{"formula": "Ti-Fe-Cu compound Ti3Fe2Cu", "sg": "P4/mmm, #123", "xc": "r²SCAN", "unscreened free-carrier plasma energy ħω_p [eV]": 4.74, "minimum unscreened plasma energy over polarizations [eV]": 4.41, "lowest plasmon energy [eV]": 15.32, "percentage of solar radiation absorbed by an opaque slab [%]": 44, "T_lum (film thickness 10 nm) [%]": 25, "width of the photon-energy range with hyperbolic dispersion [eV]": 0.00}
{"formula": "ordered Rb0.5K0.5BBr4", "sg": "R-3, #148", "xc": "r2SCAN+rVV10", "formation energy from the elements [eV atom⁻¹]": -1.1}
{"formula": "LiBiPt2O4", "sg": "P4/nmm", "xc": "r2SCAN shifted to the HSE06 gap", "refractive index for 589 nm light polarised normal to the c axis": 3.64, "refractive index n in the crystallographic c direction at λ = 589 nm": 3.20}
{"formula": "GeCl2", "sg": "C2/c", "xc": "r2SCAN+rVV10", "closest Ge–Cl contact distance [Å]": 2.33}